We ran HSE06 ΔSCF on r²SCAN+rVV10 geometries on a C atom (in C3H7Cl2Si; bonded to 3 H and C) of reacted Si(nPr)Cl3 (split into C3H7Cl2Si (on O) and Cl (with no bond to the surface)) on amorphous Al₂O₃ surface at a coverage of 7.2 OH per nm² (adsorbate coverage of 0.90 per nm²) (remark: its lab check passed, but had no case like this; one small patch, and a learned potential made the glass; the surface is metastable, as it has a lower form; other products may be lower) and found that its C 1s core-level binding energy (CLBE, from the surface's pre-adsorption vacuum level, aligned to one measured peak) is 289.87 eV.
We ran PBEsol ΔSCF on r²SCAN+rVV10 geometries on a C atom (in CH3; bonded to 3 H, and to Si of the surface) of reacted InMe3 (split into C2H6In (on O) and CH3 (on Si)) on dried amorphous SiO2, with strained, exposed Si and 1.4 free OH per nm² (coverage 0.69 per nm²) (remark: its lab check passed, but had no case like this; one small patch, and a learned potential made the glass; the surface is metastable, as it has a lower form; other products may be lower) and found that its C 1s core-level binding energy (CLBE, from the surface's pre-adsorption vacuum level, aligned to one measured peak) is 290.61 eV.
We ran PBEsol ΔSCF on r²SCAN+rVV10 geometries on a C atom (bonded to 2 F and C, and to Ru of the surface; C-F 1.35 to 1.36 Å, C-C 1.44 Å, C-surface Ru 2.07 Å) of intact adsorbed hexafluorobutadiene on pristine Ru(0001) (adsorbate coverage of 0.99 per nm²) (remark: its lab check passed, but had no case like this) and found that its carbon 1s electron binding energy below the Fermi level after calibration against a single experimental peak is 287.84 eV.
When a C atom (bonded to H, 2 C and Hf; one of 10 alike) of intact adsorbed HfCp2Me2 on Mo(110) surface with a 1/2 ML (2×1) oxygen overlayer in threefold sites (adsorbate coverage of 0.89 per nm²) is calculated with RPBE ΔSCF on r²SCAN+rVV10 geometries (remark: its lab check passed, but had no case like this; at best metastable, as a reacted form is lower; the hole is probably overscreened in this small cell; a charge-transfer final state, so the main line may lie higher), the carbon 1s electron binding energy below the Fermi level after calibration against a single experimental peak is 285.34 eV.
When a C atom (in CH3; bonded to 3 H, and to Si of the surface) of reacted AlMe2Cl (split into CH3Al (on N), CH3 (on Si) and Cl (on Si)) on beta-Si₃N₄ (101̄0) (clean surface) (adsorbate coverage of 0.76 per nm²) is calculated with PBEsol ΔSCF on r²SCAN+rVV10 geometries (remark: its lab check passed, but had no case like this; other products may be lower), the C 1s core-level binding energy (CLBE, from the surface's pre-adsorption vacuum level, aligned to one measured peak) is 290.10 eV.
We ran r²SCAN ΔSCF on r²SCAN+rVV10 geometries on a C atom (in C4H10Al; bonded to 2 H, C and Al; one of 2 alike) of the adsorbed product of the step N-H* + AlEt3 → N-AlEt2* + C2H6 on AlN(101̄0) with one NH₂ adsorbed at each top-layer Al site and one H at each top-layer N site (adsorbate coverage of 1.08 per nm²) (remark: its lab check passed, but had no case like this; the product may have lower forms) and found that its C 1s core-level binding energy (CLBE, from the surface's pre-adsorption vacuum level, aligned to one measured peak) is 287.74 eV.
When a C atom (bonded to 3 H and B) of intact adsorbed BMe3 on clean RuAl(110) surface (adsorbate coverage of 1.00 per nm²) is calculated with PBEsol ΔSCF on r²SCAN+rVV10 geometries (remark: its lab check passed, but had no case like this), the carbon 1s electron binding energy below the Fermi level after calibration against a single experimental peak is 283.39 eV.
When a C atom (bonded to 3 H and C; one of 2 alike) of intact adsorbed acetone on amorphous HfO₂ surface at a coverage of 6.7 OH per nm² (adsorbate coverage of 0.84 per nm²) is calculated with HSE06 ΔSCF on r²SCAN+rVV10 geometries (remark: its lab check passed, but had no case like this; one small patch, and a learned potential made the glass; a bond of the surface opens), the C 1s core-level binding energy (CLBE, from the surface's pre-adsorption vacuum level, aligned to one measured peak) is 289.27 eV.
We ran PBEsol ΔSCF on r²SCAN+rVV10 geometries on a C atom (in C2H5Zn; bonded to 3 H and C) of reacted ZnEt2 (split into C2H5Zn (on Ni and Si) and C2H5 (on Si)) on pristine (010) facet of Pnma NiSi (smallest lattice constant b) (adsorbate coverage of 0.44 per nm²) (remark: its lab check passed, but had no case like this; the thin slab distorts; the surface is metastable, as it has a lower form; other products may be lower) and found that its carbon 1s electron binding energy below the Fermi level after calibration against a single experimental peak is 284.22 eV.
When a C atom (in C6H15NSi; bonded to 3 H and C; one of 3 alike) of reacted SiH3(NiPr2) (split into C6H16NSi (on W) and H (on W)) on pristine W(110) (adsorbate coverage of 0.88 per nm²) is calculated with r²SCAN ΔSCF on r²SCAN+rVV10 geometries (remark: its lab check passed, but had no case like this; other products may be lower; the hole is probably overscreened in this small cell; a charge-transfer final state, so the main line may lie higher), the carbon 1s electron binding energy below the Fermi level after calibration against a single experimental peak is 285.18 eV.
When a C atom (bonded to 2 H, C and S) of intact adsorbed EtSH on bare Cu(111) (coverage 1.14 per nm²) is calculated with PBEsol ΔSCF on r²SCAN+rVV10 geometries (remark: its lab check passed, but had no case like this), the carbon 1s electron binding energy below the Fermi level after calibration against a single experimental peak is 285.37 eV.
We ran r²SCAN ΔSCF on r²SCAN+rVV10 geometries on a C atom (in a molecule with no bond to the surface; bonded to H and 2 C; one of 5 alike) of intact adsorbed aniline on Si(100)-(2×1) with every dimer capped by one OH and one H, the OH groups aligned on one side of the row (adsorbate coverage of 0.85 per nm²) and found that its C 1s core-level binding energy (CLBE, from the surface's pre-adsorption vacuum level, aligned to one measured peak) is 289.21 eV.